Calculated properties

1. Ba2SrCa in No. 216: r2SCAN length of lattice vector a 9.644 Å
2. Hf10Ga6C in No. 162, neutral Ga self-interstitial, 34-atom supercell: PBEsol DOS near EF (about ±0.4 eV) 0.693 states/eV per atom
3. Y2ScAlO6 in No. 14: MACE-MPA-0 (machine-learned potential) (remark: without LO-TO splitting) highest Γ-point phonon frequency 652 cm^-1
4. La2Pt2Sn in No. 10: MACE-MPA-0 (machine-learned potential) (remark: doubtful: it relaxed to a cell whose proportions differ from the given one's by over 8%) average volume per atom 25 A^3/atom
5. KScTi2O6 in No. 15: HSE06 length of lattice vector a 9.304 Å, lattice constant b 11.67 Å, cell parameter along the c axis 6.359 Å, density 2.883 g/cm^3, average nearest-neighbor distance 1.914 Å, lattice parameter β (conventional cell) 113.1 °
6. Zn2AlNO2 in No. 36, substitutional Ga impurity at the Zn site, 1 out of 12: r2SCAN length of lattice vector a 9.487 Å, lattice constant b 5.543 Å, cell parameter along the c axis 5.189 Å, average of the 4 shortest interatomic distances from the doping site 1.916 Å, ΔV/V (per-atom volumes) 0.856 %
7. TiW6 in No. 166: LDA DOS near EF (about ±0.4 eV) 0.471 states/eV per atom
8. LaScPd10Ge4 in No. 12: PET-MAD-S 1.6 (machine-learned potential) polycrystalline transverse sound velocity 2.108 km s⁻¹, Debye temperature (elastic) 274.0 K
9. ZrMoN in No. 129, (101) face, t_film = 11.8 Å: PBEsol electron work function 4.0 eV
10. Mn3N2 in No. 139, substitutional Bi impurity at the Mn site (5-fold site), 1 out of 24: PBEsol substitution energy E_sub 5.0 eV
11. TiNb2Si6 in C222: PET-OMat-S (machine-learned potential) average volume per atom 15 A^3/atom
12. HfInSe2 in No. 160, (11-20) face, t_film = 3.6 Å: r2SCAN (remark: doubtful: it includes the strain energy of another functional's geometry) E_surf 0.4 J/m²